Relaxed structures from a DFT study of atomic Si adsorbed on Si-terminated tetragonal WSi2(112) precovered with 12.1 O per nm²

They can include metastable forms and reference structures, such as a clean host or a free molecule. Learned potentials proposed many of the starting structures, and made any amorphous part.

A slab (O15Si61W24), relaxed in rev-vdW-DF2 with the first 48 atoms held:
100
Lattice="12.8777 0 0 -3.2607 9.6582 0 0 0 22.5" pbc="T T F"
Si 3.079 3.092 6
Si 9.518 3.092 6
Si -0.154 6.311 6
Si 6.285 6.311 6
Si 3.051 9.531 6
Si 9.49 9.531 6
Si 5.51 2.3 6.67
Si 11.949 2.3 6.67
Si 2.276 5.519 6.67
Si 8.715 5.519 6.67
Si -0.957 8.739 6.67
Si 5.482 8.739 6.67
W 1.479 1.485 7.322
W 7.918 1.485 7.322
W 4.685 4.705 7.322
W 11.124 4.705 7.322
W 1.451 7.924 7.322
W 7.89 7.924 7.322
Si 3.887 0.671 7.973
Si 10.326 0.671 7.973
Si 0.654 3.89 7.973
Si 7.093 3.89 7.973
Si 3.86 7.109 7.973
Si 10.299 7.109 7.973
Si 3.085 3.098 8.643
Si 9.524 3.098 8.643
Si -0.148 6.317 8.643
Si 6.29 6.317 8.643
Si 3.057 9.537 8.643
Si 9.496 9.537 8.643
W 5.493 2.283 9.294
W 11.932 2.283 9.294
W 2.26 5.503 9.294
W 8.699 5.503 9.294
W -0.973 8.722 9.294
W 5.465 8.722 9.294
Si 1.462 1.468 9.946
Si 7.901 1.468 9.946
Si 4.668 4.688 9.946
Si 11.107 4.688 9.946
Si 1.435 7.907 9.946
Si 7.874 7.907 9.946
Si 3.893 0.676 10.616
Si 10.332 0.676 10.616
Si 0.66 3.896 10.616
Si 7.099 3.896 10.616
Si 3.866 7.115 10.616
Si 10.304 7.115 10.616
W 9.524 3.075 11.194
W -0.156 6.299 11.205
W 6.281 6.321 11.219
W 3.076 9.52 11.189
W 9.484 9.54 11.226
W 3.079 3.12 11.32
Si 5.558 2.287 11.954
Si 11.85 2.26 12.022
Si 8.688 5.561 11.993
Si 5.413 8.691 12.017
Si -0.961 8.759 12.008
Si 2.175 5.523 12.072
Si 11.177 4.746 12.549
Si 1.574 7.966 12.541
Si 1.552 1.504 12.602
Si 8.032 1.496 12.554
Si 7.99 7.96 12.58
Si 4.776 4.712 12.667
W 3.984 0.668 13.106
W 7.215 3.884 13.103
W 10.367 7.116 13.128
W 3.86 7.095 13.228
W 10.313 0.605 13.256
W 0.573 3.862 13.273
Si 3.472 2.895 14
O 9.024 3.902 14.496
O -0.662 7.096 14.545
O 5.78 0.7 14.612
Si 11.984 2.233 14.626
O 5.72 7.058 14.744
Si 5.489 8.74 14.673
Si -2.785 8.977 14.679
O 12.191 0.522 14.841
Si 6.703 5.702 14.779
Si 6.683 2.108 14.89
O 2.163 3.585 14.905
Si 9.494 5.532 14.914
Si -0.024 8.69 14.913
Si 9.454 2.297 14.99
Si 1.839 5.236 15.03
O 3.131 6.174 15.027
Si 2.853 8.701 14.996
Si -0.587 5.484 15.116
Si 5.285 3.904 15.316
O 8.065 6.003 15.69
O -1.47 9.266 15.65
O 8.046 1.95 15.84
O 1.388 8.394 15.797
O 10.867 2.555 15.853
O 10.83 5.327 15.904
O 4.282 8.921 15.86
O 0.701 5.509 16.2

A slab (O15Si61W24), relaxed in rev-vdW-DF2 with the first 48 atoms held:
100
Lattice="12.8777 0 0 -3.2607 9.6582 0 0 0 22.5" pbc="T T F"
Si 3.079 3.092 6
Si 9.518 3.092 6
Si -0.154 6.311 6
Si 6.285 6.311 6
Si 3.051 9.531 6
Si 9.49 9.531 6
Si 5.51 2.3 6.67
Si 11.949 2.3 6.67
Si 2.276 5.519 6.67
Si 8.715 5.519 6.67
Si -0.957 8.739 6.67
Si 5.482 8.739 6.67
W 1.479 1.485 7.322
W 7.918 1.485 7.322
W 4.685 4.705 7.322
W 11.124 4.705 7.322
W 1.451 7.924 7.322
W 7.89 7.924 7.322
Si 3.887 0.671 7.973
Si 10.326 0.671 7.973
Si 0.654 3.89 7.973
Si 7.093 3.89 7.973
Si 3.86 7.109 7.973
Si 10.299 7.109 7.973
Si 3.085 3.098 8.643
Si 9.524 3.098 8.643
Si -0.148 6.317 8.643
Si 6.29 6.317 8.643
Si 3.057 9.537 8.643
Si 9.496 9.537 8.643
W 5.493 2.283 9.294
W 11.932 2.283 9.294
W 2.26 5.503 9.294
W 8.699 5.503 9.294
W -0.973 8.722 9.294
W 5.465 8.722 9.294
Si 1.462 1.468 9.946
Si 7.901 1.468 9.946
Si 4.668 4.688 9.946
Si 11.107 4.688 9.946
Si 1.435 7.907 9.946
Si 7.874 7.907 9.946
Si 3.893 0.676 10.616
Si 10.332 0.676 10.616
Si 0.66 3.896 10.616
Si 7.099 3.896 10.616
Si 3.866 7.115 10.616
Si 10.304 7.115 10.616
W 9.512 3.096 11.198
W -0.151 6.304 11.192
W 6.28 6.31 11.237
W 3.063 9.521 11.177
W 9.493 9.537 11.236
W 3.086 3.124 11.284
Si 5.539 2.283 11.953
Si 2.184 5.539 12.028
Si 8.695 5.594 12.031
Si -0.952 8.74 12.028
Si 5.392 8.667 12.049
Si 11.834 2.252 12.067
Si 7.973 1.519 12.549
Si 1.586 7.963 12.53
Si 1.594 1.442 12.554
Si 11.231 4.755 12.566
Si 4.768 4.685 12.668
Si 8.028 8.028 12.664
W 3.98 0.653 13.13
W 7.197 3.898 13.099
W 10.189 0.665 13.193
W 0.683 3.815 13.227
W 3.847 7.057 13.208
W 10.407 7.117 13.19
Si 3.157 2.916 13.898
O 9.031 3.86 14.517
O -0.544 6.978 14.51
O 5.741 0.683 14.606
Si 5.664 8.77 14.709
O -0.05 2.709 14.8
Si 6.734 5.692 14.819
O 5.803 7.081 14.751
Si 6.54 2.148 14.864
Si 1.941 5.111 14.936
Si 9.541 5.463 14.939
Si 9.317 2.231 15.048
O 3.161 6.153 15.008
Si 0.127 8.537 14.958
Si 2.946 8.693 14.97
Si 11.723 1.517 15.064
Si -0.522 5.361 15.067
Si -2.611 8.777 15.1
Si 5.126 3.962 15.196
O 8.111 5.954 15.724
O 12.557 0.241 15.759
O 7.858 1.99 15.846
O 1.542 8.302 15.814
O 4.379 8.947 15.795
O 10.914 5.166 15.872
O -1.179 8.981 15.909
O 10.58 2.164 16.123
O 0.798 5.334 16.123

A slab (O15Si61W24), relaxed in rev-vdW-DF2 with the first 48 atoms held:
100
Lattice="12.8777 0 0 -3.2607 9.6582 0 0 0 22.5" pbc="T T F"
Si 3.079 3.092 6
Si 9.518 3.092 6
Si -0.154 6.311 6
Si 6.285 6.311 6
Si 3.051 9.531 6
Si 9.49 9.531 6
Si 5.51 2.3 6.67
Si 11.949 2.3 6.67
Si 2.276 5.519 6.67
Si 8.715 5.519 6.67
Si -0.957 8.739 6.67
Si 5.482 8.739 6.67
W 1.479 1.485 7.322
W 7.918 1.485 7.322
W 4.685 4.705 7.322
W 11.124 4.705 7.322
W 1.451 7.924 7.322
W 7.89 7.924 7.322
Si 3.887 0.671 7.973
Si 10.326 0.671 7.973
Si 0.654 3.89 7.973
Si 7.093 3.89 7.973
Si 3.86 7.109 7.973
Si 10.299 7.109 7.973
Si 3.085 3.098 8.643
Si 9.524 3.098 8.643
Si -0.148 6.317 8.643
Si 6.29 6.317 8.643
Si 3.057 9.537 8.643
Si 9.496 9.537 8.643
W 5.493 2.283 9.294
W 11.932 2.283 9.294
W 2.26 5.503 9.294
W 8.699 5.503 9.294
W -0.973 8.722 9.294
W 5.465 8.722 9.294
Si 1.462 1.468 9.946
Si 7.901 1.468 9.946
Si 4.668 4.688 9.946
Si 11.107 4.688 9.946
Si 1.435 7.907 9.946
Si 7.874 7.907 9.946
Si 3.893 0.676 10.616
Si 10.332 0.676 10.616
Si 0.66 3.896 10.616
Si 7.099 3.896 10.616
Si 3.866 7.115 10.616
Si 10.304 7.115 10.616
W 9.53 3.074 11.184
W -0.16 6.308 11.203
W 3.072 9.525 11.187
W 9.491 9.541 11.222
W 3.084 3.131 11.314
W 6.263 6.317 11.262
Si 5.584 2.294 11.963
Si 11.866 2.262 12.04
Si 2.171 5.531 11.955
Si 8.711 5.569 11.998
Si -0.971 8.776 12.026
Si 5.37 8.661 12.087
Si 1.53 8.008 12.539
Si 1.555 1.512 12.616
Si 8.048 1.499 12.555
Si 11.184 4.736 12.553
Si 8.011 7.949 12.588
Si 4.832 4.715 12.71
W 3.979 0.705 13.111
W 7.259 3.895 13.112
W 10.393 7.103 13.14
W 10.332 0.588 13.238
W 0.56 3.856 13.228
W 3.693 7.076 13.267
Si 3.426 2.968 13.94
O 9.133 3.847 14.445
O 5.762 0.791 14.631
O -0.563 7.107 14.561
Si 12.014 2.228 14.651
O 2.148 3.815 14.708
Si 5.627 8.658 14.657
Si -2.788 8.95 14.694
O 12.193 0.502 14.818
Si 6.669 2.201 14.928
Si -0.027 8.711 14.935
Si 9.469 2.242 14.992
Si 9.67 5.441 14.956
Si 6.883 5.682 14.952
O 3.084 6.358 14.975
Si 2.777 8.792 14.959
Si -0.346 5.47 15.091
O 6.16 7.156 15.102
Si 5.235 3.994 15.4
O 4.293 8.876 15.674
O -1.479 9.269 15.662
O 8.043 1.965 15.848
O 8.288 5.813 15.839
O 10.875 2.492 15.87
Si 2.464 5.08 15.879
O 11.046 5.265 15.867
O 1.379 8.494 15.852
O 0.884 5.481 16.224

A slab (O15Si60W24), relaxed in rev-vdW-DF2 with the first 48 atoms held:
99
Lattice="12.8777 0 0 -3.2607 9.6582 0 0 0 22.5" pbc="T T F"
Si 3.079 3.092 6
Si 9.518 3.092 6
Si -0.154 6.311 6
Si 6.285 6.311 6
Si 3.051 9.531 6
Si 9.49 9.531 6
Si 5.51 2.3 6.67
Si 11.949 2.3 6.67
Si 2.276 5.519 6.67
Si 8.715 5.519 6.67
Si -0.957 8.739 6.67
Si 5.482 8.739 6.67
W 1.479 1.485 7.322
W 7.918 1.485 7.322
W 4.685 4.705 7.322
W 11.124 4.705 7.322
W 1.451 7.924 7.322
W 7.89 7.924 7.322
Si 3.887 0.671 7.973
Si 10.326 0.671 7.973
Si 0.654 3.89 7.973
Si 7.093 3.89 7.973
Si 3.86 7.109 7.973
Si 10.299 7.109 7.973
Si 3.085 3.098 8.643
Si 9.524 3.098 8.643
Si -0.148 6.317 8.643
Si 6.29 6.317 8.643
Si 3.057 9.537 8.643
Si 9.496 9.537 8.643
W 5.493 2.283 9.294
W 11.932 2.283 9.294
W 2.26 5.503 9.294
W 8.699 5.503 9.294
W -0.973 8.722 9.294
W 5.465 8.722 9.294
Si 1.462 1.468 9.946
Si 7.901 1.468 9.946
Si 4.668 4.688 9.946
Si 11.107 4.688 9.946
Si 1.435 7.907 9.946
Si 7.874 7.907 9.946
Si 3.893 0.676 10.616
Si 10.332 0.676 10.616
Si 0.66 3.896 10.616
Si 7.099 3.896 10.616
Si 3.866 7.115 10.616
Si 10.304 7.115 10.616
W 9.514 3.076 11.215
W -0.152 6.295 11.205
W 6.272 6.303 11.244
W 3.076 9.522 11.194
W 9.485 9.535 11.237
W 3.063 3.108 11.272
Si 5.534 2.297 11.944
Si 11.85 2.257 12.032
Si 8.692 5.537 12.004
Si -0.948 8.748 12.004
Si 5.421 8.68 12.018
Si 2.182 5.524 12.06
Si 8.044 1.47 12.527
Si 11.202 4.738 12.549
Si 1.574 7.969 12.544
Si 1.558 1.494 12.598
Si 7.987 7.951 12.586
Si 4.735 4.718 12.658
W 3.994 0.666 13.117
W 10.383 7.104 13.126
W 7.16 3.875 13.163
W 3.862 7.106 13.23
W 10.316 0.601 13.27
W 0.608 3.86 13.286
Si 3.432 2.913 13.854
O 9.031 3.903 14.536
O -0.647 7.091 14.548
Si 12.018 2.226 14.64
Si 6.821 5.813 14.602
O 5.786 0.729 14.681
Si 5.465 8.722 14.694
Si -2.783 8.965 14.672
O 12.193 0.511 14.848
Si 6.767 2.082 14.778
O 5.683 7.006 14.796
O 2.311 3.656 14.92
Si 9.544 5.525 14.908
Si -0.023 8.689 14.918
Si 9.482 2.297 15.007
Si 1.871 5.278 15.032
Si 2.853 8.691 15.038
Si -0.56 5.479 15.121
O 3.103 6.295 15.068
O 8.099 6.082 15.618
O -1.472 9.261 15.647
O 8.047 1.93 15.83
O 1.378 8.408 15.821
O 10.895 2.555 15.864
O 10.86 5.322 15.917
O 4.278 8.899 15.904
O 0.725 5.509 16.205
